At the DFT-r2SCAN level, ScHf6TaGe16 (space group Cmm2) shows a B0 of 120 GPa. At the DFT-r2SCAN level, Fe4GaAl6 (space group I4mm) shows a D_calc of 5.06 g/cc, an energy relative to competing phases of 99 meV atom⁻¹, a crystal binding energy relative to isolated atoms of 4.05 eV per atom and an electronic density of states at the Fermi level N(EF) of 0.27 per eV per atom.